First-principles data

## amorphous InGaZnO4 (a-InGaZnO4), O atom (bonded to 1 In, 1 Ga and 1 Zn; 2.93 Å from the defect) at an O vacancy (charge +2; the missing O was bonded to 1 In, 2 Ga and 1 Zn; nearest metals Ga at 2.2 Å, Ga at 2.2 Å, In at 2.3 Å, Zn at 2.7 Å and In at 3.3 Å)
r2SCAN meta-GGA results
remark: not checked against measurements; a learned potential made the glass; without the cell's charged background, about 0.2 eV higher per unit of positive charge; with the core hole its sign may differ
initial-state O 1s core-level binding energy shift relative to the O average in the defect-free film: 0.23 eV
O 1s binding energy shift without final-state effects, relative to the same atom in the absence of the defect: 0.37 eV